We ran PET-OMat-S (machine-learned potential) on CeNiO3 in #167 (remark: not the ground state) and found that its elastic constant C11 is 33.52 GPa, its elastic constant C12 is 338.0 GPa, its elastic constant C13 is 81.29 GPa, its elastic constant C33 is 161.5 GPa and its elastic constant C44 is 40.03 GPa.

We ran PBEsol on InN in #187 (remark: doubtful: the cell is unstable against strain in DFT) and found that its elastic constant C11 is 284.8 GPa, its elastic constant C12 is 103.2 GPa, its elastic constant C13 is 36.07 GPa, its elastic constant C33 is 495.2 GPa and its elastic constant C44 is -34.18 GPa.

We ran SevenNet-0 (machine-learned potential) on Sr2CuCoSi2 in #115 and found that its elastic constant C11 is 70.97 GPa, its elastic constant C12 is 15.72 GPa, its elastic constant C13 is 6.30 GPa, its elastic constant C33 is -16.99 GPa and its elastic constant C44 is 6.49 GPa.

We ran MACE-MPA-0 (machine-learned potential) on Cu4GaAl3 in P4/mmm and found that its elastic constant C11 is 119.3 GPa, its elastic constant C12 is 79.97 GPa, its elastic constant C13 is 97.67 GPa, its elastic constant C33 is 156.1 GPa and its elastic constant C44 is 57.51 GPa.

We ran MACE-MPA-0 (machine-learned potential) on PbBi2HfO6 in #146 and found that its elastic constant C11 is 106.9 GPa, its elastic constant C12 is 105.0 GPa, its elastic constant C13 is 41.98 GPa, its elastic constant C33 is 69.45 GPa and its elastic constant C44 is 17.42 GPa.

We ran PET-OMAD-S (machine-learned potential) on ScGa4AlSb6 in #156 (remark: doubtful: the cell is unstable against strain in DFT) and found that its elastic constant C11 is 74.18 GPa, its elastic constant C12 is 33.63 GPa, its elastic constant C13 is 29.91 GPa, its elastic constant C33 is 94.39 GPa and its elastic constant C44 is -9.13 GPa.

We ran MACE-MPA-0 (machine-learned potential) on Bi3FeO in #221 (remark: not the ground state) and found that its elastic constant C11 is 100.2 GPa, its elastic constant C12 is 67.69 GPa and its elastic constant C44 is -2.36 GPa.

We ran optPBE-vdW on LaScCu2O2Te2 in #99 (remark: doubtful: the cell is unstable against strain in DFT) and found that its elastic constant C11 is 139.9 GPa, its elastic constant C12 is 41.47 GPa, its elastic constant C13 is 47.56 GPa, its elastic constant C33 is 94.49 GPa and its elastic constant C44 is -18.99 GPa.

When NiPdAu2Sb8 in #139 is calculated with MACE-MPA-0 (machine-learned potential), the elastic constant C11 is 103.1 GPa, the elastic constant C12 is 58.26 GPa, the elastic constant C13 is 56.17 GPa, the elastic constant C33 is 92.28 GPa and the elastic constant C44 is -0.19 GPa.

When CaPdP2O6 in #146 is calculated with r²SCAN (remark: doubtful: the cell is unstable against strain in DFT), the elastic constant C11 is 68.69 GPa, the elastic constant C12 is 23.12 GPa, the elastic constant C13 is 2.13 GPa, the elastic constant C33 is 23.72 GPa and the elastic constant C44 is -11.16 GPa.

We ran PBEsol on Ag3AuO2 in #166 and found that its elastic constant C11 is 105.6 GPa, its elastic constant C12 is 109.2 GPa, its elastic constant C13 is 72.92 GPa, its elastic constant C33 is 74.50 GPa and its elastic constant C44 is 3.33 GPa.

When ZrRuPdGa in #216 is calculated with PET-OMat-S (machine-learned potential) (remark: doubtful: the cell is unstable against strain in DFT), the elastic constant C11 is 129.6 GPa, the elastic constant C12 is 179.1 GPa and the elastic constant C44 is 58.48 GPa.

When SrTeO4 in #166 is calculated with PBEsol+U (remark: doubtful: the cell is unstable against strain in DFT), the elastic constant C11 is 157.0 GPa, the elastic constant C12 is 177.8 GPa, the elastic constant C13 is 88.13 GPa, the elastic constant C33 is 212.8 GPa and the elastic constant C44 is 97.56 GPa.

When AgAuSn2 in #123 is calculated with PET-OMat-S (machine-learned potential), the elastic constant C11 is 55.07 GPa, the elastic constant C12 is 55.29 GPa, the elastic constant C13 is 54.85 GPa, the elastic constant C33 is 79.80 GPa and the elastic constant C44 is 2.95 GPa.

When Ti3WIr2 in #123 is calculated with PBEsol (remark: doubtful: the cell is unstable against strain in DFT), the elastic constant C11 is 248.2 GPa, the elastic constant C12 is 271.7 GPa, the elastic constant C13 is 170.6 GPa, the elastic constant C33 is 364.7 GPa and the elastic constant C44 is 91.65 GPa.

We ran r²SCAN on RbGaGeCl6 in #149 and found that its elastic constant C11 is 27.94 GPa, its elastic constant C12 is 25.88 GPa, its elastic constant C13 is 11.72 GPa, its elastic constant C33 is 16.89 GPa, its elastic constant C44 is 7.13 GPa and its highest zone-centre vibration of the computed cell is 276.5 cm⁻¹.